Calculated properties

| compound | system | method | remark | result |
|---|---|---|---|---|
| Al2SiO5 in non-crystalline form | reaction Si-O + H2 → Si-H + H-O of one molecule with one Si-O bond, at one 1.57 Å bond picked for a low transition state, with the attacked Si bonded to 4 O, and the leaving O to 1 Si and 1 Al at an angle of 147° to the bond, before the molecule comes | r²SCAN+rVV10 | a learned potential made the glass | net charge on the attacked Si by Bader partitioning 3.24 e; Bader charge q(O) of the leaving atom -1.62 e |
| amorphous SiO_x (x = 1.75) in a supercell of composition Si40O70 | reaction Si-O + HBr → Si-Br + H-O of one molecule with one Si-O bond, at one 1.63 Å bond picked as typical, with the attacked Si bonded to 3 O and 1 Si, and the leaving O to 2 Si at an angle of 147° to the bond, at the transition state | r²SCAN+rVV10 | the glass is a bond-switching model; the attacked bond doesn't fully break; a higher saddle may lie on the way | net charge on the attacked Si by Bader partitioning 2.21 e; Bader charge q(O) of the leaving atom -1.54 e; net atomic charge of the molecule's Br from Bader analysis -0.53 e; partial charge (Bader) on the transferred H 0.48 e |
| amorphous SiO2 with one OH group per six Si atoms (Si36O75H6 model) | reaction Si-O + H2S → Si-SH + H-O of one molecule with one Si-O bond, at one 1.59 Å bond picked as typical, with the attacked Si bonded to 4 O, and the leaving O to 2 Si at an angle of 172° to the bond, in the product | r²SCAN+rVV10 | the glass is a bond-switching model; the attacked bond doesn't fully break | net charge on the attacked Si by Bader partitioning 3.14 e; Bader charge q(O) of the leaving atom -1.53 e; net atomic charge of the molecule's S from Bader analysis -0.64 e; partial charge (Bader) on the transferred H 0.69 e |
| borophosphosilicate glass with a 3:2:14 molar ratio of boron to phosphorus to silicon (model composition Si28B6P4O75) | reaction Si-O + HBr → Si-Br + H-O of one molecule with one Si-O bond, at one 1.6 Å bond picked for a low product, with the attacked Si bonded to 4 O, and the leaving O to 1 B and 1 Si at an angle of 140° to the bond, at the transition state | r²SCAN+rVV10 | the glass is a bond-switching model | net charge on the attacked Si by Bader partitioning 3.14 e; Bader charge q(O) of the leaving atom -1.51 e; net atomic charge of the molecule's Br from Bader analysis -0.62 e; partial charge (Bader) on the transferred H 0.64 e |
| carbon-bridged OSG (SiCOH) with bridging CH2:O = 1:3 (model Si32C16O48H32) | reaction Si-C + HBr → Si-Br + H-C of one molecule with one Si-C bond, at one 1.85 Å bond picked as typical, with the attacked Si bonded to 2 O and 2 C, and the leaving C to 2 H and 2 Si at angles of 109°, 109° and 110° to the bond, in the product | r²SCAN+rVV10 | the glass is a bond-switching model | net charge on the attacked Si by Bader partitioning 2.98 e; Bader charge q(C) of the leaving atom -0.82 e; net atomic charge of the molecule's Br from Bader analysis -0.68 e; partial charge (Bader) on the transferred H 0.04 e |
| phosphosilicate glass (PSG) with P:Si = 1:8 (Si32P4O74 model) | reaction Si-O + H2S → Si-SH + H-O of one molecule with one Si-O bond, at one 1.62 Å bond picked for a low transition state, with the attacked Si bonded to 4 O, and the leaving O to 2 Si at an angle of 132° to the bond, at the transition state | r²SCAN+rVV10 | the glass is a bond-switching model | net charge on the attacked Si by Bader partitioning 3.14 e; Bader charge q(O) of the leaving atom -1.51 e; net atomic charge of the molecule's S from Bader analysis -0.44 e; partial charge (Bader) on the transferred H 0.44 e |
| H-free amorphous silicon oxycarbide with 9 at.% C (Si42C10O64 model) | reaction Si-O + CH3OH → Si-OCH3 + H-O of one molecule with one Si-O bond, at one 1.67 Å bond picked for a low transition state, with the attacked Si bonded to 4 O, and the leaving O to 2 Si at an angle of 133° to the bond, before the molecule comes | r²SCAN+rVV10 | the glass is a bond-switching model | net charge on the attacked Si by Bader partitioning 3.26 e; Bader charge q(O) of the leaving atom -1.61 e |
| silicon-rich hydrogenated amorphous silicon nitride (SiN:H) with 13% H (modelled as Si52N56H16) | reaction Si-H + HCl → Si-Cl + H2 of one molecule with one Si-H bond, at one 1.48 Å bond picked for a low transition state, with the attacked Si bonded to 1 H and 3 N, and the leaving H to 1 Si, with the molecule beside it, before it reacts | r²SCAN+rVV10 | the glass is a bond-switching model | net charge on the attacked Si by Bader partitioning 2.99 e; Bader charge q(H) of the leaving atom -0.67 e; net atomic charge of the molecule's Cl from Bader analysis -0.43 e; partial charge (Bader) on the transferred H 0.35 e |
| hydrogenated amorphous silicon carbon nitride (SiCN:H) with 21 at.% H (model composition Si46N32C26H28) | reaction Si-N + HCl → Si-Cl + H-N of one molecule with one Si-N bond, at one 1.73 Å bond picked as typical, with the attacked Si bonded to 2 N and 2 C, and the leaving N to 3 Si at angles of 121° and 122° to the bond, in the product | r²SCAN+rVV10 | the glass is a bond-switching model; the attacked bond doesn't fully break | net charge on the attacked Si by Bader partitioning 2.88 e; Bader charge q(N) of the leaving atom -2.00 e; net atomic charge of the molecule's Cl from Bader analysis -0.73 e; partial charge (Bader) on the transferred H 0.45 e |
| hydrogenated amorphous silicon carbide (SiC:H) with 42% H (modelled as Si40C44H60) | reaction Si-C + HBr → Si-Br + H-C of one molecule with one Si-C bond, at one 1.89 Å bond picked for a low product, with the attacked Si bonded to 4 C, and the leaving C to 1 H and 3 Si at angles of 84°, 113° and 116° to the bond, before the molecule comes | r²SCAN+rVV10 | the glass is a bond-switching model | net charge on the attacked Si by Bader partitioning 2.78 e; Bader charge q(C) of the leaving atom -2.03 e |